At the DD-r2SCANH level, C$_3$H$_9$ISn [P2$_1$/m, monoclinic] (under an applied pressure of 3 GPa) shows a computed band gap of 5.53 eV.

According to r2SCAN+SOC, Ba3Cr2O8 [R-3m] (remark: doubtful: the cell's symmetry or starting geometry may have kept it from a lower structure) has a computed band gap of 0.00 eV.